We ran HSE06 hybrid DFT on CdMg₂Ni₃Zn₂ [Immm] (on the lattice of Mg2CdPd3Zn2) and found that its calculated band-gap energy is 0.00 eV.
When ordered ZnZr₀.₅Ti₀.₅N₂ [P2/m] is calculated with AM05, the calculated band-gap energy is 0.79 eV.
We ran r2SCAN meta-GGA on AgBaBiSr [F4̄3m] (+4.5% biaxial strain in the (111) plane) and found that its calculated band-gap energy is 0.22 eV.
We ran DFT (PBEsol) on AgSe₄Sr₂Y [P2/m] and found that its calculated band-gap energy is 0.50 eV.
When CaC2-II [C2/c] is calculated with DFT-LDA, the calculated band-gap energy is 1.81 eV.
We ran r²SCAN+SOC on Nb₆TaTi [Amm2] (on the lattice of TiTaW6) and found that its calculated band-gap energy is 0.00 eV.
We ran HSE06 hybrid DFT on CdS₃Zn₂ [P31m] and found that its calculated band-gap energy is 2.82 eV.
When Al₃AsBP₃ [Pmm2] is calculated with HSE06 hybrid DFT, the calculated band-gap energy is 1.50 eV.